Simulation summary

compound & space group & system & method & net magnetic moment μ [Bohr magnetons per atom] \\
\hline
W3VS6Se2 & P3m1 & at 1 GPa & LDA & 0.05 \\
trigonal Rb$_2$CuMnCl$_6$ & P-3m1 & - & TM & 0.49 \\